Compound  Symmetry  System  Functional  Remark  Result
baddeleyite-type HfO₂  -  Fe at an interstitial site (Feᵢ), charge +2, spin 2, about Ci symmetry, nucleus: Hf with 7 O at 2.03 to 2.24 Å, 3.79 Å from the atom with the most spin, mean of 2 alike  PBEsol on HSE06 geometries  -  ∫(ρ↑ − ρ↓) dV over the atom's Voronoi cell 0.007 electrons
TiN(100) (clean surface)  -  surface Ti atom (bonded to H and 5 N; 0.1 Å above the adsorbate-free surface's top heavy atom) beside reacted EtCOOH (split into C3H5O2 (on Ti) and H (on Ti)), coverage 0.86 per nm²  RPBE ΔSCF on r2SCAN+rVV10 geometries  its lab check passed, but had no case like this; its calibration, in a metal, may not carry over; other products may be lower  EB(Ti 2p3/2) (EF = 0, calibrated to one experimental line) 454.95 eV
acid dissociation [ZrCl(OH)(H₂O)₆]²⁺ ⇌ [ZrCl(OH)₂(H₂O)₃]⁺ + 2 H₂O + H⁺ in water  -  -  DLPNO-CCSD(T)/CBS//B3LYP-D4 plus ωB97M-V/SMD solvation with no outer waters and a literature proton hydration energy  the same calculation in ωB97M-V/SMD missed its lab check; the method's mean absolute error on like measurements is 4.4 log units  acid ionization constant (pK_a) at 25 °C -6.0
CuInP2S6-type monolayer of CuInP2Se6  -  in a form that is antipolar, with alternate rows of cells reversed, on the polar form's lattice  LDA  not checked against measurements  energy relative to the polar phase 22.5 meV per 10-atom cell
SiO₂ over Si₃N₄  -  O atom (bonded to 2 Si at 1.67 Å and 1 Na at 2.37 Å; bonded to the added Na; 4.3 Å into the amorphous SiO2 from the interface) at interstitial Na (charge +1; 2.9 Å into the amorphous SiO2 from the interface) in a stack  HSE06 ΔSCF  atoms' shifts narrowly missed their lab check; one small model of the interface  XPS binding-energy shift of O 1s from the same atom's defect-free value 1.10 eV
Si₂₈B₆P₄O₇₅ model of BPSG with three B and two P for every 14 Si  -  one H2O molecule, at one cell's lowest site, centred 1.93 Å from the nearest atom of the undisturbed glass, closest contact H to O 1.44 Å, at rest  r2SCAN+rVV10  the glass is a bond-switching model  harmonic vibrational frequency of the guest's highest mode with the glass atoms frozen 3020 1/cm; 2nd highest harmonic vibrational wavenumber of the guest in the rigid glass 2720 1/cm; 3rd highest harmonic vibrational wavenumber of the guest in the rigid glass 1630 1/cm; 4th highest harmonic frequency of the guest (host atoms fixed) 1190 1/cm; 5th highest harmonic frequency of the guest (host atoms fixed) 1020 1/cm; 6th highest harmonic frequency of the guest (host atoms fixed) 670 1/cm
(100)-oriented β-ZrF₄ surface  -  reaction Zr(TMEDA)* + 4 F* → Zr vacancy + ZrF4(TMEDA)(g) (TMEDA = tetramethylethylenediamine) at a top Zr atom (originally bonded to 6 F), 1.54 nm² cell  rev-vdW-DF2//r2SCAN+rVV10  not checked against measurements  energy cost of releasing the etch product from the surface into the gas phase 2.47 eV
a Si vacancy near the interface of SiO2 on 4H-SiC(11-20)  -  3.8 Å into the 4H-SiC from interface 2, at a site bonded to 4 C  HISS  one site in one model; shallow levels aren't counted; the defect moves or rebonds away from this site  trap charge state in equilibrium with EF at Ev of 4H-SiC 2 e; equilibrium defect charge with EF aligned to the bottom of the conduction band of 4H-SiC -3 e
an isolated pair of neutral K and Ca atoms  -  lowest electronic state found, relative to the separate atoms  scalar-relativistic MP2  not checked against measurements  pair interaction energy at an interatomic distance of 0.5 Å 865.0 eV; pair interaction energy at an interatomic distance of 0.6 Å 528.9 eV; pair interaction energy at an interatomic distance of 0.7 Å 339.7 eV; pair interaction energy at an interatomic distance of 0.8 Å 215.1 eV; pair interaction energy at an interatomic distance of 0.9 Å 138.5 eV; pair interaction energy at an interatomic distance of 1 Å 94.81 eV
fluorinated α-Al₂O₃(0001), θ(F) = 15.3 nm⁻²  -  ligand transfer F* + Si(CH3)4 → CH3* + SiF(CH3)3, which hands CH3 to a top Al atom (originally bonded to 3 O and 3 F), 1.37 nm² cell  r2SCAN+rVV10  -  C-Al separation at the saddle point (bond formed in the reaction) 1.95 Å; Si-F separation at the saddle point (bond formed in the reaction) 2.27 Å; r(Si-C) at the TS, bond broken 2.78 Å; r(F-Al) at the TS, bond broken 1.70 Å; lower-bound estimate of the imaginary harmonic frequency at the transition state 200 1/cm
RuCp2 adsorbed on Si(100)-(2×1), with one H on each dimer atom  -  coverage 0.85 per nm², intact  RPBE-D3//r2SCAN+rVV10  not checked against measurements  electronic adsorption energy ΔE_ads, exothermic negative -0.50 eV
C₂H₅* → CH₃* + CH₂* on W(110)  -  -  harmonic transition-state theory on rev-vdW-DF2  this method missed its lab check on barriers  log10 k_fwd (s⁻¹) at 200 °C 2.4; log10 k_fwd (s⁻¹) at 300 °C 4.4; log10 k_fwd (s⁻¹) at 400 °C 5.9; log10 of the reverse rate constant in s⁻¹ at 300 °C, per site at unit coverages -2.3
CuCl2(001)  -  reaction Cu(NH3)2* + 2 Cl* → Cu vacancy + CuCl2(NH3)2(g) at a top Cu atom (originally bonded to 4 Cl), 1.67 nm² cell  rev-vdW-DF2//r2SCAN+rVV10  not checked against measurements; a lower magnetic state may exist; a state may be metastable; its electronic state is in doubt  energy cost of releasing the etch product from the surface into the gas phase 1.58 eV
reaction Rh(acac)(cod)* → Rh(cyclo[CH2CH2CHCHCH2CHCHCH])(acac)* + H* on Rh(111) precovered with 5.1 H per nm²  -  1.57 nm² cell, acac: acetylacetonate, cod: 1,5-cyclooctadiene  harmonic transition-state theory on optB88-vdW//rev-vdW-DF2  the same calculation in rev-vdW-DF2 missed its lab check on clean surfaces' barriers; may be too fast, as any rise to the separated fragments isn't counted  log10 k_fwd (s⁻¹) at 200 °C 3.7; log10 k_fwd (s⁻¹) at 300 °C 5.3; log10 k_fwd (s⁻¹) at 400 °C 6.4
amorphous SiO₂ with 4.1 OH groups/nm²  -  O atom (in a molecule with no bond to the surface; bonded to C and Si; accepting an H bond from O) of intact adsorbed (3-aminopropyl)triethoxysilane, coverage 0.69 per nm²  PBEsol ΔSCF on r2SCAN+rVV10 geometries  not checked against measurements; one small patch, and a learned potential made the glass; the surface is metastable, as it has a lower form  core-level O 1s binding-energy shift (relative to O bonded to C and Si in gaseous APTES) 0.90 eV
reaction NH* → H* + N* on Si-terminated TiSi(210) (axes b < c < a)  -  -  optB88-vdW//rev-vdW-DF2  not checked against measurements  ΔE_rxn (species adsorbed separately) 0.32 eV
β-N₄Si₃  No. 176  Si on the N site (Si_N), charge 0, spin 1/2, on the N site with 3 Si at a mean 1.73 Å, about C3h symmetry, nucleus: N with 3 Si at 1.76 Å, 2.83 Å from the atom with the most spin, mean of 2 alike  HSE06  this charge is never the stable one  smallest-magnitude principal value of the ¹⁴N hyperfine tensor 17.6 MHz; ¹⁴N principal hyperfine coupling constant (middle by magnitude) 17.6 MHz; ¹⁴N hyperfine A-tensor eigenvalue with the largest absolute value 31.2 MHz; core polarisation term of the ¹⁴N isotropic HFCC -4.24 MHz
β-Ga₂O₃  No. 12  Be–Cl defect pair (Be_Ga–Cl_O), charge 0, at a 4-fold site of Ga and a 3-fold site of O, Cs symmetry, local vibrational mode: the 2nd highest of 2  PBEsol at r2SCAN's lattice  its lab check passed, but had no case like this; may lie within the host's longitudinal optical band  harmonic wavenumber 810 1/cm
amorphous phase of In-Ga-Zn-O with 3:1:1 cation stoichiometry  -  In atom (bonded to 6 O; 3.34 Å from the defect) at interstitial H (charge +1; as a hydroxyl; nearest metals In at 2.4 Å, In at 2.5 Å, In at 2.6 Å, Ga at 3.1 Å and In at 3.1 Å)  r2SCAN  such values missed their lab check, which had only other elements; a learned potential made the glass  ¹¹⁵In quadrupolar coupling constant C_Q 202 MHz; quadrupolar asymmetry parameter ηQ 0.73
bare Cu(111) surface  -  HfCl4 adsorbed on a full inhibitor layer of hexafluoroacetylacetone (enol) (bound by Hhfac → C5HO2F6* + ½ H2; 2.7 per nm²), 1.48 nm² cell  r2SCAN+rVV10  not checked against measurements  ΔE_ads for the molecularly adsorbed state (negative = stable) -0.45 eV
the transition state of the gas-phase addition WO2Cl2 + HCHO → W(HCOO)(OH)Cl2  -  singlet path, step 2 of 2  ωB97X-D3(BJ)  -  magnitude of the imaginary vibrational frequency 1735 1/cm; W–C bond length (additional bond between the reactants) 2.39 Å; Mayer bond order of the extra tungsten–carbon bond connecting the two reactant fragments 0.24; W–O bond length (additional bond between the reactants) 1.98 Å; Mayer bond order of the extra tungsten–oxygen bond connecting the two reactant fragments 0.92; Hirshfeld charge of the first reactant fragment -0.02 e
elementary step SiCl₂N(C(CH₃)(NCH₃))(CH₃)* → SiCl₂* + Me-amd* on the silicon-terminated (111) surface of CoSi₂  -  Me-amd: N,N'-dimethylacetamidinate  optB88-vdW//rev-vdW-DF2  not checked against measurements  ΔE_rxn (species adsorbed separately) 0.45 eV
a-In-Ga-O (cation ratio In:Ga = 1:1)  -  O atom (bonded to 4 In; 3.67 Å from the defect) at an O vacancy (charge 0; the missing O was bonded to 4 In; nearest metals In at 1.7 Å, In at 2.1 Å, In at 2.5 Å, In at 2.6 Å and Ga at 3.8 Å)  LAK on r2SCAN geometries  such values missed their lab check; a learned potential made the glass; includes a lasting rearrangement of the glass  ¹⁷O NMR quadrupolar coupling parameter C_Q 1.84 MHz
a 3-atom Mo cluster on bare α-MoO3(010)  -  unreacted with the surface  rev-vdW-DF2  the same calculation in r2SCAN+rVV10 missed its lab check; an atom lies within the surface  energy of the heaped or upright form less the flat-lying form 0.01 eV
Zr4Al3  P6/mmm  jump of one host Zr atom into a neighboring Zr vacancy, 3.4 Å jump with fractional vector 0.33, 0.67, 0.24, from the 2e Zr site to the 2d Zr site  PBEsol  not checked against measurements  forward hop barrier 1.63 eV; migration energy of the reverse jump, Em,rev 3.00 eV
OH⁻-mediated cleavage of the Si–O bond of SiF₂-O in cyclic SiF₂O(SiH₂O)₂, a molecular model of strained SiO₂, in water  -  3 further explicit waters, etchant at 1 mol/L, associative path  ωB97M-V/C-PCM//B3LYP-D4  this method missed its lab check; the change with temperature is unreliable  log10 of the pseudo-first-order Eyring rate constant per bond in s⁻¹ at 80 °C and 1 mol/L etchant 7.0
the aqueous equilibrium C4H14N3⁺ ⇌ C4H13N3 + H⁺  -  ligand, in any protonation state: diethylenetriamine  PBE0-D3(BJ)/SMD//B3LYP-D4 with 12 explicit outer waters  the method's mean absolute error on like measurements is 1.6 log units  acid ionization constant (pK_a) at 25 °C 8.2
bilayer of α-In2Se3-type Ga2S3 (fourfold side up) on α-In2Se3-type Ga2S3 (fourfold side down) sliding from AbBcA BcAaB to AbBcA CaBbC stacking  -  sites lettered from the bottom, anions in capitals  r2SCAN+rVV10  not checked against measurements  lattice constant a (taken from the isolated layer and kept fixed) 3.593 Å; magnitude of the electrostatic potential step across a lone α-In2Se3-type Ga2S3 layer on this lattice 1.596 V; interlayer binding energy (in AbBcA BcAaB stacking) 16.88 meV/Å²
H-containing amorphous SiOCN (11 at.% H, simulated as Si₄₀O₄₀N₁₈C₁₀H₁₄)  -  one NO molecule, at one cell's lowest site, centred 3 Å from the nearest atom of the undisturbed glass, closest contact O to H 2.45 Å  r2SCAN+rVV10  not checked against measurements; the glass is a bond-switching model; the search can miss sites where the gas takes an electron or reacts  binding energy of the dissolved species in the host (free gas as zero, negative if bound) -0.38 eV; ZPE correction to E_sol 0.02 eV
clean Si(001)-2×1, calculated in a cell of four dimers  -  neutral Ge atom on Si's site, 1.18 nm² cell  r2SCAN+rVV10  this method missed its lab check  segregation energy from the ninth atomic layer to the sixth atomic layer (negative if favourable) 0.00 eV
tetragonal P42/nmc Hf₀.₅Zr₀.₅O₂ with Gd substituting 6.25% of the cation sites and charge-compensating vacancies on 1.56% of the O sites  -  clamped to the polar phase's (111) plane at +2% biaxial strain, in its own lowest orientation, one quasi-random Hf15Zr15Gd2O63 cell  r2SCAN+rVV10  this method missed its lab check; the tetragonal cell is distorted, and is tetragonal only on average  ⟨ε^S⟩, static relative permittivity 33.6; static εzz at fixed strain, z along the film normal and the fourfold axis at about 55° to z 31.9; smallest principal static relative permittivity, strain-clamped 19.9; intermediate principal value of the clamped static dielectric tensor 35.5; highest principal static k value at fixed strain 45.3
interstitial O in a stack of amorphous Al₂O₃ sandwiched between Mo(110) electrodes, with an excess of 6.2 O per nm²  -  1.4 Å from the electrode's outer plane at interface 1, 8.9×10¹³ per cm²  r2SCAN  one site in one model; the defect moves or rebonds away from this site; only its sign was checked against measurements  change in the barrier to electrons at the gate electrode (positive when the effective work function goes up) 0.30 eV